We ran r2SCAN+rVV10 on Ga0.75Sc0.25N (wurtzite), Lu content 12.5% of cation sites (zero stress, single Ga30Sc12Lu6N48 SQS, monodomain state) and found that its clamped-ion term e33^(0) is -0.81 C/m², its internal-strain contribution to the piezoelectric constant e33 is 3.04 C/m² and its elastic stiffness coefficient C33, clamped-ion contribution is 345 GPa. When Sc-doped polar orthorhombic (Pca2_1) Hf0.5Zr0.5O2 with Sc on 6.25% of cation sites, compensating vacancies on 1.56% and uncompensated vacancies on 3.12% of the O sites (at zero stress, single quasirandom Hf15Zr15Sc2O61 supercell without domain walls, tensor axes: 1 long axis, 3 along P (P = 0 in fluorite)) is calculated with r2SCAN+rVV10, the clamped-ion term e33^(0) is 0.59 C/m², the internal-strain contribution to the piezoelectric constant e33 is -2.25 C/m² and the elastic stiffness coefficient C33, clamped-ion contribution is 422 GPa. We ran r2SCAN+rVV10 on Al0.67Sc0.33N (wurtzite), Y content 12.5% of cation sites (zero stress, single Al26Sc16Y6N48 SQS, monodomain state) and found that its clamped-ion term e33^(0) is -0.48 C/m², its internal-strain contribution to the piezoelectric constant e33 is 3.30 C/m² and its elastic stiffness coefficient C33, clamped-ion contribution is 337 GPa. We ran r2SCAN+rVV10 on Ge-substituted Pca2₁ Hf0.5Zr0.5O2, 9.38% of cation sites (at zero stress, single quasirandom Zr15Hf14Ge3O64 supercell without domain walls, tensor axes: 1 long axis, 3 along P (P = 0 in fluorite)) and found that its clamped-ion term e33^(0) is 0.53 C/m², its internal-strain contribution to the piezoelectric constant e33 is -2.50 C/m² and its elastic stiffness coefficient C33, clamped-ion contribution is 452 GPa. We ran r2SCAN+rVV10 on GaN (wurtzite), Y content 25% of cation sites (zero stress, single Ga36Y12N48 SQS, monodomain state) and found that its clamped-ion term e33^(0) is -0.82 C/m², its internal-strain contribution to the piezoelectric constant e33 is 2.48 C/m² and its elastic stiffness coefficient C33, clamped-ion contribution is 361 GPa. When polar orthorhombic (Pca21) ZrO2 with La on 6.25% of the cation sites and Nb on 6.25% of the cation sites (stress-free, one quasi-random Zr28La2Nb2O64 cell, single domain, axis 1 the long one and 3 along the polarization as counted from fluorite) is calculated with r2SCAN+rVV10, the clamped-ion term e33^(0) is 0.66 C/m², the internal-strain contribution to the piezoelectric constant e33 is -2.67 C/m² and the elastic stiffness coefficient C33, clamped-ion contribution is 415 GPa. We ran r2SCAN+rVV10 on AlN (wurtzite), Y content 16.7% of cation sites (zero stress, single Al40Y8N48 SQS, monodomain state) and found that its clamped-ion term e33^(0) is -0.50 C/m², its internal-strain contribution to the piezoelectric constant e33 is 2.29 C/m² and its elastic stiffness coefficient C33, clamped-ion contribution is 408 GPa. We ran r2SCAN+rVV10 on wurtzite GaN co-doped with Zn (16.7% of cation sites) and Ti (16.7% of cation sites) ((0001) film, equibiaxial strain +2%, one SQS realization (Ga32Zn8Ti8N48), single polarization domain) and found that its clamped-ion term e33^(0) is -0.93 C/m², its internal-strain contribution to the piezoelectric constant e33 is 2.34 C/m² and its elastic stiffness coefficient C33, clamped-ion contribution is 389 GPa. When wurtzite AlN with substitutional Ca (2.08% of cations) and substitutional O (2.08% of anions) (zero stress, single Al47CaN47O SQS, monodomain state) is calculated with r2SCAN+rVV10, the clamped-ion term e33^(0) is -0.42 C/m², the internal-strain contribution to the piezoelectric constant e33 is 1.97 C/m² and the elastic stiffness coefficient C33, clamped-ion contribution is 460 GPa. We ran r2SCAN+rVV10 on polar o-phase (Pca21) Hf0.5Zr0.5O2 containing uncompensated O vacancies at a site concentration of 3.12% (ε_biax = +2%, (111) film, one Hf16Zr16O62 SQS, monodomain, axes: 1 long, 3 along P (P = 0 in fluorite)) and found that its clamped-ion term e33^(0) is 0.64 C/m², its internal-strain contribution to the piezoelectric constant e33 is -2.39 C/m² and its elastic stiffness coefficient C33, clamped-ion contribution is 404 GPa. We ran r2SCAN+rVV10 on polar o-Hf0.5Zr0.5O2 with 3.12% of the cations replaced by Ba and 1.56% of the O sites left vacant as compensation (ε_biax = 0%, (111) film, one Zr16Hf15BaO63 SQS, monodomain, axes: 1 long, 3 along P (P = 0 in fluorite)) and found that its clamped-ion term e33^(0) is 0.60 C/m², its internal-strain contribution to the piezoelectric constant e33 is -2.14 C/m² and its elastic stiffness coefficient C33, clamped-ion contribution is 423 GPa. When wurtzite GaN with Er on 50% of the cation sites (stress-free, one quasi-random Ga24Er24N48 cell, single domain) is calculated with r2SCAN+rVV10, the clamped-ion term e33^(0) is -0.66 C/m², the internal-strain contribution to the piezoelectric constant e33 is 3.09 C/m² and the elastic stiffness coefficient C33, clamped-ion contribution is 311 GPa.